Calculated properties

Calculations on a nearest-neighbor Mg_{C}–H_{i} pair in cubic diamond (C) (charge +1, spin 1, about C3v symmetry, nucleus: C with 3 C at 1.47 to 1.53 Å and 1 Mg at 1.83 Å, with the most spin, mean of 3 alike) with r2SCAN on HSE06 geometries (remark: in a test radical the isotropic part was over 25% off the all-electron value) yield an A_iso(¹³C) of 34.4 MHz and an anisotropic ¹³C HFC A_aniso (A∥ = A_iso + 2A_aniso) of 24.3 MHz. With DD-PBE0 on HSE06 geometries, we obtain for C on Si's site next to C on Si's site in 3C-SiC (space group F-43m) (3C polytype, charge +1, spin 1/2, about Cs symmetry, nucleus: C with 3 C at 1.52 to 1.53 Å, part of the defect, 2.69 Å from the atom with the most spin) an A_iso(¹³C) of 7.82 MHz, an anisotropic ¹³C HFC A_aniso (A∥ = A_iso + 2A_aniso) of -1.45 MHz and a Voronoi atomic spin population ρ of -0.001 electrons.